{"compound": "amorphous tantalum bismuth titanium oxide (Ta0.58Bi0.34Ti0.08O2.12)", "method": "r²SCAN+rVV10", "remark": "a learned potential made the glass", "dielectric constant (electronic part)": 4.64, "static dielectric constant": 24.4}